Computed values

When Te on O's site in wurtzite ZnO [P63mc] (charge +1, spin 1/2, about C1 symmetry, nucleus: Te with 4 Zn at 2.51 to 2.64 Å, part of the defect and with the most spin) is calculated with hybrid DFT (HSE06) (remark: the isotropic part lacks core polarization; in a test radical the isotropic part was over 25% off the all-electron value), the isotropic hyperfine constant a_iso of tellurium-125 is 379 MHz and the anisotropic ¹²⁵Te hyperfine constant b (A∥ = a + 2b) is -768 MHz.